Simulation summary

r²SCAN+rVV10 predicts that Ag1 Bi2 K4 Pb1 [Pma2] has a volume of 37 Å³/atom.
r2SCAN meta-GGA gives As1 Ga1 O5 Zn1 [C2/c] a net moment of 0.0 μB/atom.
r²SCAN+rVV10 gives bismuth oxysulphide (Bi2O2S) [Cmce] a density of 9.11 g/cm³, an energy above competing phases of -45 meV/atom and a cohesive energy of 3.89 eV/atom.
r²SCAN+rVV10 predicts that Cl3 H1 S3 Zr2 [Cm] has an energy above competing phases of 50 meV/atom.
r2SCAN meta-GGA gives Ca1 Li6 Mg2 O6 [R-3] a hole mass in the heaviest direction of 3.56 mₑ, a holes' distance to the next band at their edge of 0.00 eV, an electrons' least distance to the next band, among the states near their edge of 2.07 eV and a holes' least distance to the next band, among the states near their edge of 0.00 eV.
r²SCAN with independent particles and HSE06's gap, at 589 nm predicts that disilver dimolybdate (Ag2Mo2O7) [P-1] has a birefringence at 589 nm, if that lies below the direct gap of 0.132 and a refractive index at 589 nm, if that lies below the direct gap of 2.50.
r2SCAN meta-GGA gives Nb1 Se4 [C2/c] a net moment of 0.0 μB/atom.
GGA-PBEsol gives YNiSi2 [Cmcm] (wavelength: 633, thickness: 10) a least plasma energy over polarisations of 3.86 eV, a reflectance at 633 nm of 54 %, a plasmonic quality −ε1/ε2 at 633 nm of 0.00, a lightness L* of 78, a redness a* of 0.00 and a yellowness b* of 0.00.